[DFT-HSE06] ScPd2In7 intermetallic (space group I4/mmm), neutral interstitial C, 30-atom cell, from the pure elements (remark: doubtful: it includes the strain energy of another functional's geometry): E_f = 1.94 eV